DFT results

r2SCAN + Boltzmann transport with a constant relaxation time predicts that TaIrTe4 (Pmn21) (r2SCAN structure, axes a < b < c) (remark: this method missed its lab check on Hall coefficients for a constant mean free path; without dispersion, so weakly bound layers or chains may lie too far apart; its Fermi surface is small, so slight doping could change this greatly; a component's sign depends on the scattering that is assumed; so anisotropic that a polycrystal's value can lie far from the mean) has an ordinary RH at 295 K (H ∥ a, low-field limit, negative if electron-like) of 678 ×10⁻¹⁰ m³/C, a low-field ordinary Hall constant at 295 K for a field applied along the b direction (positive if hole-like) of 347 ×10⁻¹⁰ m³/C, an ordinary Hall coefficient R0 in the low-field limit (T = 295 K, H ∥ c, negative for electrons) of 21.2 ×10⁻¹⁰ m³/C and a 295 K ordinary Hall coeff. (low field, avg. over directions, − for electrons, + for holes) of 349 ×10⁻¹⁰ m³/C. LAK + Boltzmann transport with a constant mean free path predicts that HfCuGa (P6_3/mmc, no. 194) (cell and coordinates from the r²SCAN meta-GGA) (remark: the same calculation in r2SCAN missed its lab check; the lattice has imaginary phonons at 295 K in one or more functionals) has an ordinary RH at 295 K (H ∥ a, low-field limit, negative if electron-like) of 1.05 ×10⁻¹⁰ m³/C, an ordinary Hall coefficient R0 in the low-field limit (T = 295 K, H ∥ c, negative for electrons) of 4.38 ×10⁻¹⁰ m³/C and a 295 K ordinary Hall coeff. (low field, avg. over directions, − for electrons, + for holes) of 2.16 ×10⁻¹⁰ m³/C. PBEsol + Boltzmann transport with a constant relaxation time predicts that BaHg (Pm-3m, no. 221) (cell and coordinates from the r²SCAN meta-GGA) (remark: the same calculation in r2SCAN missed its lab check on Hall coefficients for a constant mean free path; the mean Hall coefficient's sign depends on the scattering that is assumed) has a low-field ordinary Hall constant at 295 K (positive if hole-like) of 0.004 ×10⁻¹⁰ m³/C. r2SCAN + Boltzmann transport with a constant mean free path gives LaPtIn (P-62m, no. 189) (cell and coordinates from the r²SCAN meta-GGA) (remark: this method missed its lab check) an ordinary RH at 295 K (H ∥ a, low-field limit, negative if electron-like) of 0.788 ×10⁻¹⁰ m³/C, an ordinary Hall coefficient R0 in the low-field limit (T = 295 K, H ∥ c, negative for electrons) of 5.29 ×10⁻¹⁰ m³/C and a 295 K ordinary Hall coeff. (low field, avg. over directions, − for electrons, + for holes) of 2.29 ×10⁻¹⁰ m³/C. r2SCAN + Boltzmann transport with a constant mean free path predicts that cubic NbC (cell and coordinates from the r²SCAN meta-GGA) (remark: this method missed its lab check) has a low-field ordinary Hall constant at 295 K (positive if hole-like) of -0.910 ×10⁻¹⁰ m³/C. PBEsol + Boltzmann transport with a constant mean free path predicts that gamma-TiH (P4_2/mmc, no. 131) (cell and coordinates from the r²SCAN meta-GGA) (remark: the same calculation in r2SCAN missed its lab check; the lattice has imaginary phonons at 295 K in one or more functionals; a component's sign depends on the scattering that is assumed; so anisotropic that a polycrystal's value can lie far from the mean) has an ordinary RH at 295 K (H ∥ a, low-field limit, negative if electron-like) of -0.484 ×10⁻¹⁰ m³/C, an ordinary Hall coefficient R0 in the low-field limit (T = 295 K, H ∥ c, negative for electrons) of -2.08 ×10⁻¹⁰ m³/C and a 295 K ordinary Hall coeff. (low field, avg. over directions, − for electrons, + for holes) of -1.02 ×10⁻¹⁰ m³/C. r2SCAN with spin–orbit coupling + Boltzmann transport with a constant mean free path gives half-Heusler MgAuSn (cell and coordinates from the r²SCAN meta-GGA) (remark: the same calculation in r2SCAN missed its lab check) a low-field ordinary Hall constant at 295 K (positive if hole-like) of 2.57 ×10⁻¹⁰ m³/C. LAK + Boltzmann transport with a constant relaxation time gives Ti2InN MAX phase (cell and coordinates from the r²SCAN meta-GGA) (remark: the same calculation in r2SCAN missed its lab check on Hall coefficients for a constant mean free path) an ordinary RH at 295 K (H ∥ a, low-field limit, negative if electron-like) of -6.73 ×10⁻¹⁰ m³/C, an ordinary Hall coefficient R0 in the low-field limit (T = 295 K, H ∥ c, negative for electrons) of -6.19 ×10⁻¹⁰ m³/C and a 295 K ordinary Hall coeff. (low field, avg. over directions, − for electrons, + for holes) of -6.55 ×10⁻¹⁰ m³/C. r2SCAN + Boltzmann transport with a constant relaxation time predicts that NiSbS (P213) (r2SCAN structure) (remark: this method missed its lab check on Hall coefficients for a constant mean free path; the mean Hall coefficient's sign depends on the scattering that is assumed; may not be converged) has a low-field ordinary Hall constant at 295 K (positive if hole-like) of -9.32 ×10⁻¹⁰ m³/C. r2SCAN + Boltzmann transport with a constant relaxation time gives ScRe2O6 (P2_1/c, no. 14) (r2SCAN-relaxed structure, b < c < a) (remark: this method missed its lab check on Hall coefficients for a constant mean free path; so anisotropic that a polycrystal's value can lie far from the mean) a 295 K ordinary Hall coeff. (low field, avg. over directions, − for electrons, + for holes) of -6.28 ×10⁻¹⁰ m³/C. PBEsol + Boltzmann transport with a constant mean free path predicts that YNiC2 (Amm2) (r2SCAN structure, axes a < b < c) (remark: the same calculation in r2SCAN missed its lab check; the lattice has imaginary phonons at 295 K in one or more functionals; a component's sign depends on the scattering that is assumed; so anisotropic that a polycrystal's value can lie far from the mean) has an ordinary RH at 295 K (H ∥ a, low-field limit, negative if electron-like) of 15.0 ×10⁻¹⁰ m³/C, a low-field ordinary Hall constant at 295 K for a field applied along the b direction (positive if hole-like) of -1.91 ×10⁻¹⁰ m³/C, an ordinary Hall coefficient R0 in the low-field limit (T = 295 K, H ∥ c, negative for electrons) of -1.02 ×10⁻¹⁰ m³/C and a 295 K ordinary Hall coeff. (low field, avg. over directions, − for electrons, + for holes) of 4.01 ×10⁻¹⁰ m³/C. LAK + Boltzmann transport with a constant relaxation time gives HfRh3 (Pm-3m) (r2SCAN structure) (remark: the same calculation in r2SCAN missed its lab check on Hall coefficients for a constant mean free path) a low-field ordinary Hall constant at 295 K (positive if hole-like) of 1.95 ×10⁻¹⁰ m³/C. PBEsol + Boltzmann transport with a constant mean free path gives Ca2In (Pnma) (r2SCAN structure, axes b < a < c) (remark: the same calculation in r2SCAN missed its lab check) an ordinary RH at 295 K (H ∥ a, low-field limit, negative if electron-like) of -2.43 ×10⁻¹⁰ m³/C, a low-field ordinary Hall constant at 295 K for a field applied along the b direction (positive if hole-like) of -7.74 ×10⁻¹⁰ m³/C, an ordinary Hall coefficient R0 in the low-field limit (T = 295 K, H ∥ c, negative for electrons) of -3.13 ×10⁻¹⁰ m³/C and a 295 K ordinary Hall coeff. (low field, avg. over directions, − for electrons, + for holes) of -4.43 ×10⁻¹⁰ m³/C. HSE06 + Boltzmann transport with a constant mean free path gives CaPd2P2 (I4/mmm, no. 139) (cell and coordinates from the r²SCAN meta-GGA) (remark: the same calculation in r2SCAN missed its lab check; the mean Hall coefficient's sign depends on the scattering that is assumed) an ordinary RH at 295 K (H ∥ a, low-field limit, negative if electron-like) of 0.082 ×10⁻¹⁰ m³/C, an ordinary Hall coefficient R0 in the low-field limit (T = 295 K, H ∥ c, negative for electrons) of 0.439 ×10⁻¹⁰ m³/C and a 295 K ordinary Hall coeff. (low field, avg. over directions, − for electrons, + for holes) of 0.201 ×10⁻¹⁰ m³/C. LAK + Boltzmann transport with a constant mean free path predicts that Zr5CSb3 (P6_3/mcm, no. 193) (cell and coordinates from the r²SCAN meta-GGA) (remark: the same calculation in r2SCAN missed its lab check) has an ordinary RH at 295 K (H ∥ a, low-field limit, negative if electron-like) of -5.79 ×10⁻¹⁰ m³/C, an ordinary Hall coefficient R0 in the low-field limit (T = 295 K, H ∥ c, negative for electrons) of -13.3 ×10⁻¹⁰ m³/C and a 295 K ordinary Hall coeff. (low field, avg. over directions, − for electrons, + for holes) of -8.30 ×10⁻¹⁰ m³/C. r2SCAN with spin–orbit coupling + Boltzmann transport with a constant relaxation time gives BaIr2In9 (P6/mmm, no. 191) (cell and coordinates from the r²SCAN meta-GGA) (remark: the same calculation in r2SCAN missed its lab check on Hall coefficients for a constant mean free path) an ordinary RH at 295 K (H ∥ a, low-field limit, negative if electron-like) of 15.0 ×10⁻¹⁰ m³/C, an ordinary Hall coefficient R0 in the low-field limit (T = 295 K, H ∥ c, negative for electrons) of 27.9 ×10⁻¹⁰ m³/C and a 295 K ordinary Hall coeff. (low field, avg. over directions, − for electrons, + for holes) of 19.3 ×10⁻¹⁰ m³/C. HSE06 + Boltzmann transport with a constant mean free path predicts that KHg (P-1) (r2SCAN structure, axes a < b < c) (remark: the same calculation in r2SCAN missed its lab check; a component's sign depends on the scattering that is assumed; so anisotropic that a polycrystal's value can lie far from the mean) has a 295 K ordinary Hall coeff. (low field, avg. over directions, − for electrons, + for holes) of -3.31 ×10⁻¹⁰ m³/C. r2SCAN with spin–orbit coupling + Boltzmann transport with a constant relaxation time gives LaPdIn2 (Cmcm) (r2SCAN structure, axes a < c < b) (remark: the same calculation in r2SCAN missed its lab check on Hall coefficients for a constant mean free path; a component's sign depends on the scattering that is assumed) an ordinary RH at 295 K (H ∥ a, low-field limit, negative if electron-like) of 0.982 ×10⁻¹⁰ m³/C, a low-field ordinary Hall constant at 295 K for a field applied along the b direction (positive if hole-like) of -2.02 ×10⁻¹⁰ m³/C, an ordinary Hall coefficient R0 in the low-field limit (T = 295 K, H ∥ c, negative for electrons) of 3.63 ×10⁻¹⁰ m³/C and a 295 K ordinary Hall coeff. (low field, avg. over directions, − for electrons, + for holes) of 0.866 ×10⁻¹⁰ m³/C. LAK + Boltzmann transport with a constant mean free path predicts that Li2BaMg2Ge2 (R-3m, no. 166) (cell and coordinates from the r²SCAN meta-GGA) (remark: the same calculation in r2SCAN missed its lab check; its Fermi surface is small, so slight doping could change this greatly) has an ordinary RH at 295 K (H ∥ a, low-field limit, negative if electron-like) of -322 ×10⁻¹⁰ m³/C, an ordinary Hall coefficient R0 in the low-field limit (T = 295 K, H ∥ c, negative for electrons) of 291 ×10⁻¹⁰ m³/C and a 295 K ordinary Hall coeff. (low field, avg. over directions, − for electrons, + for holes) of -118 ×10⁻¹⁰ m³/C. HSE06 + Boltzmann transport with a constant mean free path gives La2RhIn8 (P4/mmm, no. 123) (cell and coordinates from the r²SCAN meta-GGA) (remark: the same calculation in r2SCAN missed its lab check; so anisotropic that a polycrystal's value can lie far from the mean) an ordinary RH at 295 K (H ∥ a, low-field limit, negative if electron-like) of -3.99 ×10⁻¹⁰ m³/C, an ordinary Hall coefficient R0 in the low-field limit (T = 295 K, H ∥ c, negative for electrons) of -4.13 ×10⁻¹⁰ m³/C and a 295 K ordinary Hall coeff. (low field, avg. over directions, − for electrons, + for holes) of -4.04 ×10⁻¹⁰ m³/C. r2SCAN + Boltzmann transport with a constant relaxation time predicts that W3Ni2N (P4132) (r2SCAN structure) (remark: this method missed its lab check on Hall coefficients for a constant mean free path) has a low-field ordinary Hall constant at 295 K (positive if hole-like) of 4.46 ×10⁻¹⁰ m³/C. r2SCAN + Boltzmann transport with a constant mean free path gives YCoGa5 (P4/mmm, no. 123) (cell and coordinates from the r²SCAN meta-GGA) (remark: this method missed its lab check; the mean Hall coefficient's sign depends on the scattering that is assumed; the bands' parts of the mean Hall coefficient nearly cancel, so unequal scattering could change even its sign) an ordinary RH at 295 K (H ∥ a, low-field limit, negative if electron-like) of 2.15 ×10⁻¹⁰ m³/C, an ordinary Hall coefficient R0 in the low-field limit (T = 295 K, H ∥ c, negative for electrons) of -1.96 ×10⁻¹⁰ m³/C and a 295 K ordinary Hall coeff. (low field, avg. over directions, − for electrons, + for holes) of 0.775 ×10⁻¹⁰ m³/C. LAK + Boltzmann transport with a constant mean free path gives RbAgF3 (I4/mcm, no. 140) (cell and coordinates from the r²SCAN meta-GGA) (remark: the same calculation in r2SCAN missed its lab check; the mean Hall coefficient's sign depends on the scattering that is assumed) an ordinary RH at 295 K (H ∥ a, low-field limit, negative if electron-like) of -6.72 ×10⁻¹⁰ m³/C, an ordinary Hall coefficient R0 in the low-field limit (T = 295 K, H ∥ c, negative for electrons) of 3.23 ×10⁻¹⁰ m³/C and a 295 K ordinary Hall coeff. (low field, avg. over directions, − for electrons, + for holes) of -3.41 ×10⁻¹⁰ m³/C. PBEsol + Boltzmann transport with a constant mean free path predicts that NbNiP2 (Pnma) (r2SCAN structure, axes b < a < c) (remark: the same calculation in r2SCAN missed its lab check) has an ordinary RH at 295 K (H ∥ a, low-field limit, negative if electron-like) of 10.5 ×10⁻¹⁰ m³/C, a low-field ordinary Hall constant at 295 K for a field applied along the b direction (positive if hole-like) of 1.27 ×10⁻¹⁰ m³/C, an ordinary Hall coefficient R0 in the low-field limit (T = 295 K, H ∥ c, negative for electrons) of 0.509 ×10⁻¹⁰ m³/C and a 295 K ordinary Hall coeff. (low field, avg. over directions, − for electrons, + for holes) of 4.08 ×10⁻¹⁰ m³/C.